Simulation summary

According to r²SCAN+rVV10, the (001) surface of K2CdSb(SH)S3 (P-1) (ending in K over Sb) has an energy of the lowest unoccupied surface state below the CBM of 0.21 eV and a mean of the two principal surface stresses (tension positive) of -0.3 N/m. According to r²SCAN, a (100)-oriented TlIn₃S₅ surface (No. 12) (TlS-terminated, with In beneath) has an energy of the lowest unoccupied surface state below the CBM of 0.28 eV and a mean of the two principal surface stresses (tension positive) of 0.1 N/m. According to r²SCAN+U, a (011̄2)-oriented CoHfF₆ surface (No. 166) (terminated by a half-occupied layer of F, with CoHfF₄ beneath) has an energy of the lowest unoccupied surface state below the CBM of 0.41 eV and a mean of the two principal surface stresses (tension positive) of 1.1 N/m. At the r²SCAN+U level, a (112̄0)-oriented NiInGaF₆ surface (No. 149) (F-terminated, with F beneath) shows an energy of the lowest unoccupied surface state below the CBM of 1.27 eV and a mean of the two principal surface stresses (tension positive) of 0.2 N/m. At the r²SCAN level, the (100) surface of Ca2BN2F (Pnma) (ending in Ca over F) shows an energy of the lowest unoccupied surface state below the CBM of 1.64 eV and a mean of the two principal surface stresses (tension positive) of -0.6 N/m. According to r²SCAN, the (01-15) surface of Mg3ZnO4 (R-3m) (ending in half a plane of Zn over O) has an energy of the lowest unoccupied surface state below the CBM of 1.21 eV and a mean of the two principal surface stresses (tension positive) of 1.4 N/m. According to r²SCAN, a (101)-oriented MgVO₃ surface (No. 63) (MgVO₃-terminated, with MgVO₃ beneath) has an energy of the lowest unoccupied surface state below the CBM of 0.50 eV and a mean of the two principal surface stresses (tension positive) of 1.5 N/m. According to r²SCAN, a (101̄)-oriented CaCuCrS₃ surface (No. 11) (Ca-terminated, with S beneath) has an energy of the lowest unoccupied surface state below the CBM of 0.13 eV and a mean of the two principal surface stresses (tension positive) of -0.3 N/m. According to r²SCAN, a (011)-oriented CdAsP surface (No. 24) (terminated by a half-occupied layer of Cd, with As beneath) has an energy of the lowest unoccupied surface state below the CBM of 0.34 eV and a mean of the two principal surface stresses (tension positive) of -0.6 N/m. According to r²SCAN, a (101) slab of Hg-1212 (Hg1212) (CuO-terminated, with Ba beneath) has an energy of the lowest unoccupied surface state below the CBM of 0.29 eV and a mean of the two principal surface stresses (tension positive) of 0.6 N/m. At the r²SCAN+rVV10 level, a (101̄)-oriented TcSbO₂F₈ surface (No. 14) (terminated by O (out of OF₂), with O, F (out of OF₂), Tc (out of TcF), 2 F, F, 2 F, F (out of TcF), OF (out of OF₂), Sb, O, Sb, 2 F (out of OF₂) and TcF beneath) shows an energy of the lowest unoccupied surface state below the CBM of 0.67 eV and a mean of the two principal surface stresses (tension positive) of 0.0 N/m. At the r²SCAN+rVV10 level, a (100)-oriented Ba₄WN₄Cl₂ surface (No. 11) (Ba-terminated, with N beneath) shows an energy of the lowest unoccupied surface state below the CBM of 0.30 eV and a mean of the two principal surface stresses (tension positive) of 0.5 N/m.